Simulation summary

When HgO (Pnma) is measured, the formation enthalpy is -0.471 eV/atom (298 K).
Task: estimate the DFT-LDA result for hexagonal HgO (P63mc, #186) (remark: doubtful: it includes the strain energy of another functional's geometry).
Answer: formation energy -0.36 eV per atom